DFT results

compound & space group & theory & energy above hull [meV/atom] & cohesive energy [eV/atom] & density [g/cm³] & formation energy with spin-orbit coupling [eV/atom] \\
\hline
Sc3CI5 & P-1 & r2SCAN+rVV10 & 0.0 & 4.37 & 4.80 & -1.291 \\